{"compound": "Zn2GaTaN4", "space_group": "#31", "system": "T = 600 K", "method": "DFT (r2SCAN)", "lattice thermal conductivity (a) [W/(m K)]": 18, "lattice thermal conductivity (b) [W/(m K)]": 16, "lattice thermal conductivity (c) [W/(m K)]": 19}
{"compound": "SrGa2O4", "space_group": "P21/c", "system": "at 300 K", "method": "DFT (r2SCAN)", "lattice thermal conductivity [W/(m K)]": 1.5, "isotopically pure lattice thermal conductivity [W/(m K)]": 1.5, "lattice thermal conductivity in 100 nm grains [W/(m K)]": 1.3, "lattice thermal diffusivity [mm²/s]": 0.67, "isochoric heat capacity [MJ/(m³ K)]": 2.27, "heat capacity weighted anharmonic linewidth percent of frequency": 2.9}
{"compound": "TlRaIO6", "space_group": "#149", "system": "T = 300 K", "method": "DFT (r2SCAN)", "lattice thermal conductivity (a) [W/(m K)]": 1.9, "lattice thermal conductivity (b) [W/(m K)]": 1.9, "lattice thermal conductivity (c) [W/(m K)]": 1.6}
{"compound": "NaNbSe2", "space_group": "P63/mmc", "system": "at 300 K", "method": "DFT (r2SCAN)", "lattice thermal conductivity [W/(m K)]": 9.5, "isotopically pure lattice thermal conductivity [W/(m K)]": 9.8, "lattice thermal conductivity in 100 nm grains [W/(m K)]": 6.3, "lattice thermal diffusivity [mm²/s]": 5.0, "isochoric heat capacity [MJ/(m³ K)]": 1.89, "heat capacity weighted anharmonic linewidth percent of frequency": 0.85}